Computed values

Hf0.5Zr0.5O2/SiO2/Si(001), O atom (bonded to 1 H at 0.98 Å, 1 Zr at 2.25 Å and 2 Hf at 2.27 Å; bonded to the added H; 4.4 Å into the amorphous Hf0.5Zr0.5O2 from the SiO2/Hf0.5Zr0.5O2 interface nearest the channel's upper face) at interstitial H (charge +1; 4.9 Å into the amorphous Hf0.5Zr0.5O2 from the SiO2/Hf0.5Zr0.5O2 interface nearest the channel's upper face) in a stack by r2SCAN ΔSCF on HSE06 geometries (remark: atoms' shifts narrowly missed their lab check; one small model of the interface; a final state kept from drawing electrons into an empty level; includes this model's interface dipole) => EB(O 1s) − mean EB(O 1s, interior of defect-free a-SiO2 on the upper channel face) 0.43 eV
hydroxylated (-111) surface of monoclinic ZrO2 with 4.5 bridging OH groups per nm², O atom (bonded to C and Hf, and to Zr of the surface) of intact adsorbed Hf(MeCp)2Me(OMe), coverage 0.75 per nm² by r2SCAN ΔSCF on r2SCAN+rVV10 geometries (remark: not checked against measurements) => core-level O 1s binding-energy shift (relative to O bonded to C and Hf in gaseous Hf(MeCp)2Me(OMe)) -0.66 eV, initial-state part of the O 1s shift (relative to O bonded to C and Hf in gaseous Hf(MeCp)2Me(OMe)) 0.41 eV, final-state (screening) part of the O 1s shift (relative to O bonded to C and Hf in gaseous Hf(MeCp)2Me(OMe)) -1.07 eV
amorphous gallium zinc oxide with an atomic Ga:Zn ratio of 2:1, O atom (neighbours Ga at 1.87 Å (which has 4 O), Ga at 1.90 Å (4 O), Ga at 1.91 Å (4 O); 2.51 Å from the defect) at an O vacancy (charge 0; the missing O was bonded to 2 Ga and 1 Zn; nearest metals Ga at 1.6 Å, Zn at 1.8 Å, Ga at 2.3 Å, Ga at 2.5 Å and Zn at 3.4 Å) by LAK ΔSCF on r2SCAN geometries (remark: not checked against measurements; a learned potential made the glass) => O 1s core-level shift (CLS) from the mean O binding energy in the pristine film 0.85 eV
bare amorphous InGaZnO4, O atom (bonded to C, and to Zn of the surface) of intact adsorbed dicobalt hexacarbonyl tert-butylacetylene, coverage 0.86 per nm² by HSE06 ΔSCF on r2SCAN+rVV10 geometries (remark: not checked against measurements; one small patch, and a learned potential made the glass) => core-level O 1s binding-energy shift (relative to O bonded to C in gaseous CCTBA) 0.18 eV
hydroxylated hexagonal La2O3(0001) (10.0 OH/nm²), O atom (in CH4AlO; bonded to H and Al, and to La of the surface; accepting 2 H bonds from O) of the adsorbed product of the step O-AlMe2* + H2O → O-AlMe(OH)* + CH4 (earlier: AlMe3 monomer binds at O-H and loses Me as CH4), coverage 0.83 per nm² by HSE06 ΔSCF on r2SCAN+rVV10 geometries (remark: its lab check passed, but had no case like this; one of several forms of this termination; the surface is metastable, as it has a lower form; the substrate's O line converged slowly; the product may have lower forms; a little less sure, as it converged slowly) => ΔBE(O 1s) vs. the substrate peak 3.87 eV
In2O3 in the amorphous state, O atom (neighbours In at 2.08 Å (which has 5 O), In at 2.12 Å (3 O), In at 2.15 Å (6 O); 2.79 Å from the defect) at an O vacancy (charge 0; the missing O was bonded to 3 In; nearest metals In at 1.8 Å, In at 2.0 Å, In at 2.6 Å, In at 3.5 Å and In at 3.8 Å) by r2SCAN ΔSCF (remark: not checked against measurements; a learned potential made the glass; the structure isn't a minimum in HSE06) => O 1s core-level shift (CLS) from the mean O binding energy in the pristine film -0.30 eV
In-Ga-Zn oxide (amorphous, 2:1:1 metal atomic ratio), O atom (of a hydroxyl; neighbours Ga at 1.91 Å (which has 5 O), Zn at 2.15 Å (4 O); H at 0.977 Å; 0.98 Å from the defect) at interstitial H (charge -1; as a hydroxyl; nearest metals Ga at 2.4 Å, In at 2.5 Å, Ga at 2.7 Å, Zn at 2.7 Å and In at 2.7 Å) by HSE06 ΔSCF on r2SCAN geometries (remark: a learned potential made the glass; metals trap two of the electrons, and in HSE06 such forms are almost never as stable as charge +1; includes a lasting rearrangement of the glass; without the cell's charged background, about 0.2 eV higher per unit of positive charge) => O 1s core-level shift (CLS) from the mean O binding energy in the pristine film 0.57 eV
Si4O5N2 on Si(001), O atom (bonded to 2 Si at 1.62 to 1.64 Å with an angle of 167°; 5.4 Å from the defect's centre; 0.5 Å into the amorphous Si4O5N2 from the interface) at an N vacancy (charge 0; spin moment 1 μB; 1.6 Å into the amorphous Si4O5N2 from the interface) in a stack by HSE06 ΔSCF (remark: atoms' shifts narrowly missed their lab check; one small model of the interface; the mean of any spin-split line; the carrier is trapped on other atoms nearby) => O 1s core-level shift relative to the same atom in the defect-free structure -0.04 eV
amorphous HfO2 sandwiched between Ti3AlC(001) electrodes, added O atom (bonded to 1 Al at 1.85 Å, 1 Hf at 2.02 Å and 2 Ti at 2.22 to 2.36 Å; 1.2 Å outside the electrode's outer plane) at interstitial O (1.2 Å outside the electrode's outer plane) in a stack by r2SCAN ΔSCF (remark: atoms' shifts narrowly missed their lab check; one small model of the interface; includes a wider rearrangement of the stack; the stack's own moments are left out; the shift's zero is unsure by a few tenths of an eV) => O 1s binding energy shift with respect to the average in defect-free amorphous HfO2 at 3–5.5 Å from the metal -0.44 eV
In-Ga-Zn oxide (amorphous, 2:1:3 metal atomic ratio), O atom (neighbours In at 2.05 Å (which has 5 O), In at 2.09 Å (6 O), In at 2.11 Å (6 O); 2.95 Å from the defect) at interstitial H (charge -1; as H on metal; nearest metals Zn at 1.7 Å, In at 1.9 Å, Zn at 2.9 Å, Zn at 3.4 Å and Ga at 3.5 Å) by LAK ΔSCF on r2SCAN geometries (remark: not checked against measurements; a learned potential made the glass; usually not the lowest form at this charge; includes a lasting rearrangement of the glass; without the cell's charged background, about 0.2 eV higher per unit of positive charge) => O 1s core-level shift (CLS) from the mean O binding energy in the pristine film -0.79 eV
amorphous indium zinc oxide with an atomic In:Zn ratio of 1:5, O atom (neighbours Zn at 1.93 Å (which has 4 O), Zn at 2.04 Å (4 O), Zn at 2.07 Å (4 O), In at 2.18 Å (5 O)), defect-free, quenched sample 3 by HSE06 ΔSCF on r2SCAN geometries (remark: not checked against measurements; a learned potential made the glass) => O 1s core-level shift (CLS) from the mean O binding energy in the pristine film -0.40 eV
HfO2/SiO2/Si(110), O atom (bonded to 2 Si at 1.63 to 1.64 Å with an angle of 136°; 5.8 Å from the defect's centre; 1.5 Å into the amorphous SiO2 from the SiO2/HfO2 interface nearest the channel's lower face) at interstitial H (charge +1; 0.2 Å into the amorphous SiO2 from the SiO2/HfO2 interface nearest the channel's lower face) in a stack by HSE06 ΔSCF (remark: atoms' shifts narrowly missed their lab check; one small model of the interface) => O 1s core-level shift relative to the same atom in the defect-free structure 0.11 eV
amorphous gallium zinc oxide with an atomic Ga:Zn ratio of 5:1, O atom (neighbours Ga at 1.83 Å (which has 4 O), Ga at 1.87 Å (4 O), Ga at 1.89 Å (5 O)), defect-free, quenched sample 8 by HSE06 ΔSCF on r2SCAN geometries (remark: not checked against measurements; a learned potential made the glass) => O 1s core-level shift (CLS) from the mean O binding energy in the pristine film 0.56 eV
In-Ga-Zn oxide (amorphous, 1:4:1 metal atomic ratio), O atom (neighbours Ga at 1.80 Å (which has 4 O), Ga at 1.83 Å (4 O); 2.56 Å from the defect) at interstitial H (charge -1; as H on metal; nearest metals Ga at 1.7 Å, Zn at 1.9 Å, Ga at 2.5 Å, Ga at 2.6 Å and Ga at 3.2 Å) by HSE06 ΔSCF on r2SCAN geometries (remark: not checked against measurements; a learned potential made the glass; usually not the lowest form at this charge; without the cell's charged background, about 0.2 eV higher per unit of positive charge) => O 1s core-level shift (CLS) from the mean O binding energy in the pristine film -0.75 eV
o-phase Hf0.5Zr0.5O2 MIM stack (TiN(111) electrodes, O excess of 5.6 atoms nm⁻²), O atom (bonded to 1 Ti at 1.91 Å and 2 Zr at 2.01 to 2.13 Å; 2.5 Å from the defect's centre; 1.9 Å into the orthorhombic Hf0.5Zr0.5O2 from the electrode's outer plane that the polarization points away from) at interstitial O (1.5 Å into the orthorhombic Hf0.5Zr0.5O2 from the electrode's outer plane that the polarization points away from) in a stack by r2SCAN ΔSCF (remark: atoms' shifts narrowly missed their lab check; one small model of the interface; the oxide has a head-to-head domain wall; includes a wider rearrangement of the stack; atoms move off their sites; the shift's zero is unsure by a few tenths of an eV) => chemical shift of the O 1s line relative to its mean in defect-free orthorhombic Hf0.5Zr0.5O2 3 to 5.5 Å from the metal -1.61 eV
am-Al2O3 with a surface OH concentration of 7.2 per nm², O atom (bonded to C and Hf; O-C 1.40 Å, O-Hf 1.93 Å) of intact adsorbed Hf(OiPr)4, coverage 0.45 per nm² by r2SCAN ΔSCF on r2SCAN+rVV10 geometries (remark: not checked against measurements; one small patch, and a learned potential made the glass; the surface is metastable, as it has a lower form) => core-level O 1s binding-energy shift (relative to O bonded to C and Hf in gaseous Hf(OiPr)4) -0.50 eV, initial-state part of the O 1s shift (relative to O bonded to C and Hf in gaseous Hf(OiPr)4) 0.17 eV, final-state (screening) part of the O 1s shift (relative to O bonded to C and Hf in gaseous Hf(OiPr)4) -0.67 eV